At the r²SCAN+rVV10 level, SnF4 in I4_1/amd, #141 shows an energy of formation of -2.68 eV/atom. Measurements on SnF4 (I4/mmm) find a formation enthalpy of -1188 kJ/mol (298.15 K).
At the r2SCAN level, Ba2LaSbO6 in R-3, #148 shows an energy of formation of -2.86 eV/atom.
According to r2SCAN, Cu3Ga in Pmmn, #59 has an energy of formation of -0.11 eV/atom.
According to r2SCAN, Eu2BeSiF2 in R3m, #160 has an energy of formation of -2.21 eV/atom.
At the BEEF-vdW level, LaCu4Al in Cmmm, #65 shows an energy of formation of -0.29 eV/atom.
According to r2SCAN, Co2Ni3Zn4 in P2/m has an energy of formation of -0.12 eV/atom.
At the r²SCAN+D4 level, Bi3O3SBr in Pmn2_1, #31 shows an energy of formation of -1.16 eV/atom.
According to r²SCAN+rVV10, NiAs-type MgSe in P6_3/mmc, #194 has an energy of formation of -1.46 eV/atom. Experimentally, MgSe (rocksalt, Fm-3m) has a formation enthalpy of -272.3 kJ/mol, or -1.411 eV/atom (298 K).
At the r2SCAN level, murashkoite (FeP) shows an energy of formation of -0.45 eV/atom. When FeP (Pnma) is measured, the formation enthalpy is -29 kcal/mol (298 K).
According to r2SCAN, Pa2NiIn4Te2 in I-4m2, #119 has an energy of formation of -0.39 eV/atom.
At the r2SCAN level, KGaH2 in P3_121, #152 shows an energy of formation of -0.26 eV/atom.
At the r2SCAN level, NbPt3 in Pmmn shows an energy of formation of -0.72 eV/atom.